Task: estimate the HSE06 ΔSCF on r2SCAN+rVV10 geometries result for a surface O atom (bonded to Si, and to Ir of the adsorbate; 0.4 Å below the adsorbate-free surface's top heavy atom) beside the adsorbed product of the step O-H* + Ir(MeCp)(chd) → O-Ir(chd)* + MeCpH (chd = 1,3-cyclohexadiene) on SiO2(101) (α-cristobalite, single SiOH: 4.9 nm⁻²) (coverage = 0.61/nm2) (remark: its lab check passed, but had no case like this; the product may have lower forms).
Answer: binding energy Eb of the oxygen 1s level with respect to the vacuum level of the surface without adsorbates (calibrated to one measured line) 536.75 eV and oxygen 1s core-electron binding energy shift (ΔCEBE) from the same level in the substrate -1.20 eV

Task: estimate the HSE06 ΔSCF on r2SCAN+rVV10 geometries result for a surface O atom (bonded to 2 Hf, and to Nb of the adsorbate; 0.2 Å above the adsorbate-free surface's top heavy atom) beside reacted NbCl5 (split into Cl4Nb (on Hf and O) and Cl (on Hf)) on bare monoclinic HfO2(-111) (coverage 0.76 per nm²) (remark: its lab check passed, but had no case like this; other products may be lower).
Answer: binding energy Eb of the oxygen 1s level with respect to the vacuum level of the surface without adsorbates (calibrated to one measured line) 536.17 eV and oxygen 1s core-electron binding energy shift (ΔCEBE) from the same level in the substrate 0.68 eV